First-principles data

* ordered AlSb0.5P0.5 (R3m), Pm ordering, 50% unlike pairs: DFT-PBEsol energy relative to the R3m order 0.000 meV/atom
* GaAlP2 (P-4m2): DFT (LDA) (remark: doubtful: it includes the strain energy of another functional's geometry) energy relative to the R3m order 0.644 meV/atom
* ordered GaAs0.5Sb0.5 (Ima2): DFT (LDA) (remark: doubtful: it includes the strain energy of another functional's geometry) energy relative to the R3m order -2.134 meV/atom
* ordered GaP0.5Sb0.5 (Ima2): DFT-PBEsol energy relative to the R3m order -5.983 meV/atom
* GaB3SbAs3 (R3m), Cm order with 50% unlike pairs: PBE+D3(BJ) (remark: doubtful: it includes the strain energy of another functional's geometry) energy relative to the R3m order 0.003 meV/atom
* PbSnSTe (P21/m): DFT-HSE06 (remark: doubtful: it includes the strain energy of another functional's geometry) energy relative to the R3m order -5.709 meV/atom